DFT results

- L12 Co₃Ta in Pm3̄m: r2SCAN meta-GGA maximum on-site magnetic moment 0.84 μ_B, spontaneous magnetization 0.45 T, absolute spin polarisation at the Fermi level 92 %, energy by which FM order is favored over the best competing order 25 meV per magnetic atom